- orthorhombic SrInGaSe4 (I222): LDA (remark: doubtful: it includes the strain energy of another functional's geometry) mixing energy relative to SrIn2Se4 and SrGa2Se4 in the I422 structure 2.425 meV atom⁻¹